Simulation summary

Sc3Ag3VTe8 (R-3m) (at 1.5 GPa) was studied in PET-OMat-S (machine-learned potential), where its atomic volume equals 27.1 Å3/atom.